compound & system & functional & remark & ΔE‡ for the hop into a neighboring Zr vacancy [eV] \\
\hline
Ge substituted at the Zr position in non-crystalline Ni$_{50}$Zr$_{50}$ & mean across local environments, one per site & DFT (r2SCAN) & not checked against measurements; a learned potential made the glass; only 1 site gave a value; sites were chosen for an easy hop of the host's atom & 0.30 \\
Ta substituted at the Zr position in non-crystalline ZrB$_2$ & mean across local environments, one per site & RPBE on r2SCAN geometries & not checked against measurements; a learned potential made the glass; sites were chosen for an easy hop of the host's atom & 2.14 \\
Ag substituted at the Zr position in non-crystalline ZrB$_2$ & mean across local environments, one per site & PBEsol on r2SCAN geometries & not checked against measurements; a learned potential made the glass; some hops end in hardly any well; sites were chosen for an easy hop of the host's atom & 0.44 \\